First-principles data

We ran PET-OMAD-S (machine-learned potential) on Be1 Mg1 P4 Pb2 in I4̄ and found that its incompressibility is 59 GPa.
When Mo1 O12 W3 in P1 is calculated with hybrid DFT (HSE06), the incompressibility is 57 GPa.
We ran DFT (PBEsol) on PtCo2Si2 in P4/mbm and found that its incompressibility is 245 GPa.
When Bi1 H4 Mo1 Sr4 in Cmmm is calculated with hybrid DFT (HSE06), the incompressibility is 32 GPa.
When Fe1 Mn2 Sn1 in P4/mmm is calculated with DFT (PBEsol), the incompressibility is 168 GPa.
When Mg3Zn3S2Se2Te2 in C2 is calculated with DFT (PBEsol), the incompressibility is 53 GPa.
We ran DFT (PBEsol) on Sn2TaSb3O12 in P1 and found that its incompressibility is 105 GPa.
When Al1 As6 In5 in Pmm2 is calculated with PET-OMAD-S (machine-learned potential), the incompressibility is 55 GPa.
When Hg1 Mn4 S2 Te3 in R3m is calculated with MACE-MPA-0 (machine-learned potential) (remark: not the ground state), the incompressibility is 37 GPa.
When S2 Te1 Zn3 in Imm2 is calculated with PET-OMAD-S (machine-learned potential), the incompressibility is 64 GPa.
When Nb1 O6 Pb2 Y1 in C2/m is calculated with SevenNet-0 (machine-learned potential), the incompressibility is 128 GPa.
We ran DFT (PBEsol) on A15 Mo₃Ga in Pm3̄n and found that its incompressibility is 250 GPa.